compound  symmetry  method  remark  mixing energy relative to SnO₂ and HfO₂ in the Pbcn structure [meV atom⁻¹]
Hf₃SnO₈  P2  HSE06  doubtful: it includes the strain energy of another functional's geometry  9.510